formula & space group & functional & result \\
\hline
GdMo$_{16}$O$_{44}$ & P1, #1 & r²SCAN+U & density 4.17 g/cm^3; decomposition energy (negative if stable) 2 meV per atom \\
ZrFeSn$_2$ & Cmmm, #65 & DFT (r2SCAN) & density 8.00 g/cm^3; decomposition energy (negative if stable) 150 meV per atom; crystal binding energy relative to isolated atoms 4.40 eV per atom; DOS at E$_F$ 0.58 per eV per atom \\